[DFT (r2SCAN)] CsFe6Co14Ga10 (space group P-4m2): volume = 13.8 Å³/atom
[DD-r²SCANH with spin-orbit coupling] pyrochlore cadmium pyrotantalate: excess of the least direct gap over the band gap by DD-r2SCANH = 0.41 eV
[hybrid DFT (HSE06)] PbLaMgTaO6 (space group R3): calculated band gap = 4.70 eV
[the study of adsorption in HSE06+D4 (starting from r²SCAN+rVV10's structures)] (0001)-oriented Y7Sb3Se6 surface (space group P-31m), slab: large: adsorption energy of CO by HSE06+D4 = -0.57 eV
[DFT (r2SCAN)] Ca2Y2CuAu3Si4 (space group P-3m1): density = 6.78 g/cm³, energy above competing phases = 32 meV/atom, cohesive energy = 4.53 eV/atom, states at Fermi level = 0.27 per eV per atom
[DFT (r2SCAN)] Dy10TiSi9O34 (space group Cm): formation energy = -3.48 eV/atom
[r²SCAN+rVV10] SbTe (space group Pm): volume = 31.9 Å³/atom
[DFT (r2SCAN)] SrNpO4 (space group Cmmm): largest atomic moment = 0.92 μB, magnetisation = 0.00 T, lead of parallel spins over the best other order = -6 meV per magnetic atom
[DFT (r2SCAN)] Th3TiN4 (space group Pmmm): net magnetic moment = 0.00 μB/atom
[DFT (r2SCAN)] (1 1 -2)-oriented Hf3NiPt2 surface (space group C2/c), treated as non-magnetic: surface energy = 1.77 J/m2
[DFT (r2SCAN)] (1 1 1)-oriented Heusler Ru2TaAl surface: surface energy = 3.50 J/m2
[DFT (r2SCAN)] Pd3Al4Ge (space group R3m): density = 6.32 g/cm³, energy above competing phases = 81 meV/atom, cohesive energy = 4.47 eV/atom, states at Fermi level = 0.25 per eV per atom
[DFT (r2SCAN)] Ti2TaB4 (space group Imm2): density = 7.69 g/cm³, energy above competing phases = 1 meV/atom, cohesive energy = 7.01 eV/atom, states at Fermi level = 0.26 per eV per atom
[r²SCAN+rVV10] Na6TaSbS8 (space group P-4): bulk modulus = 27 GPa
[hybrid DFT (HSE06)] lithium iron dioxide (LiFeO2) (space group C2/m): largest atomic moment = 4.04 μB, magnetisation = 1.58 T; vs lab value: LiFeO2 (tetragonal, I41/amd): ordered moment 4.5 μB (for Fe, 77 K)
[hybrid DFT (HSE06)] Rb2(SH)(SeH) (space group Pm): calculated least direct gap = 3.86 eV, calculated band gap with spin-orbit coupling = 3.76 eV, density = 2.73 g/cm³, energy above competing phases = 3 meV/atom